compound & symmetry & method & result \\
\hline
K2TcI2Br4 & C2/m & r2SCAN+rVV10 & ⟨q_Bader⟩(K) 0.86 e; ⟨q_Bader⟩(Tc) 1.30 e; ⟨q_Bader⟩(I) -0.43 e; ⟨q_Bader⟩(Br) -0.54 e \\
Al4 Ir1 Rh1 Sr2 & Amm2 & r2SCAN & ⟨q_Bader⟩(Sr) 1.34 e; ⟨q_Bader⟩(Rh) -3.54 e; ⟨q_Bader⟩(Ir) -4.20 e; ⟨q_Bader⟩(Al) 1.26 e \\
MgRh2P & Pnma & r2SCAN & ⟨q_Bader⟩(Mg) 1.63 e; ⟨q_Bader⟩(Rh) -0.59 e; ⟨q_Bader⟩(P) -0.44 e \\
As4 Hf1 Ni3 Pd1 Ti1 Zr1 & Pm & r2SCAN & ⟨q_Bader⟩(Hf) 1.63 e; ⟨q_Bader⟩(Zr) 1.67 e; ⟨q_Bader⟩(Ti) 1.43 e; ⟨q_Bader⟩(Ni) -0.17 e; ⟨q_Bader⟩(Pd) -0.48 e; ⟨q_Bader⟩(As) -0.93 e \\
Ca1 Rh1 Ru1 Si2 & I-4m2 & r2SCAN & ⟨q_Bader⟩(Ca) 1.42 e; ⟨q_Bader⟩(Ru) -1.01 e; ⟨q_Bader⟩(Rh) -1.11 e; ⟨q_Bader⟩(Si) 0.35 e \\
Np1 Pt3 & P63/mmc & r2SCAN & ⟨q_Bader⟩(Np) 1.71 e; ⟨q_Bader⟩(Pt) -0.57 e \\
F4 O2 Rb1 Tc1 & P-421m & r2SCAN+rVV10 & ⟨q_Bader⟩(Rb) 0.94 e; ⟨q_Bader⟩(Tc) 2.89 e; ⟨q_Bader⟩(O) -0.59 e; ⟨q_Bader⟩(F) -0.66 e \\
La2 Pu1 S5 & Pnma & r2SCAN & ⟨q_Bader⟩(La) 1.93 e; ⟨q_Bader⟩(Pu) 1.98 e; ⟨q_Bader⟩(S) -1.17 e \\
K1 O5 Rb1 Si2 & P21/c & r2SCAN & ⟨q_Bader⟩(Rb) 0.89 e; ⟨q_Bader⟩(K) 0.86 e; ⟨q_Bader⟩(Si) 3.32 e; ⟨q_Bader⟩(O) -1.68 e \\
Ni1 Ti2 V2 & I4/mmm & r2SCAN & ⟨q_Bader⟩(Ti) 1.01 e; ⟨q_Bader⟩(V) -0.28 e; ⟨q_Bader⟩(Ni) -1.47 e \\
Pb2 Sb2 Sr1 & R-3m & r2SCAN+rVV10 & ⟨q_Bader⟩(Sr) 1.40 e; ⟨q_Bader⟩(Pb) 0.33 e; ⟨q_Bader⟩(Sb) -1.03 e \\
B1 potassium iodide & - & r2SCAN+rVV10 & ⟨q_Bader⟩(K) 0.83 e; ⟨q_Bader⟩(I) -0.83 e \\
Bi1 F1 O2 Zn1 & P21/m & r2SCAN+rVV10 & ⟨q_Bader⟩(Bi) 1.90 e; ⟨q_Bader⟩(Zn) 1.39 e; ⟨q_Bader⟩(O) -1.24 e; ⟨q_Bader⟩(F) -0.80 e \\
Co2 Y1 Zn9 & I41/amd & r2SCAN & ⟨q_Bader⟩(Y) 1.69 e; ⟨q_Bader⟩(Co) -0.27 e; ⟨q_Bader⟩(Zn) -0.13 e \\
Ir1 Ni1 Rh1 V1 & Pmmm & r2SCAN & ⟨q_Bader⟩(V) 1.31 e; ⟨q_Bader⟩(Ni) 0.00 e; ⟨q_Bader⟩(Rh) -0.47 e; ⟨q_Bader⟩(Ir) -0.84 e \\
Co2 Ni6 Rh1 & C2/m & r2SCAN & ⟨q_Bader⟩(Co) 0.26 e; ⟨q_Bader⟩(Ni) -0.02 e; ⟨q_Bader⟩(Rh) -0.38 e \\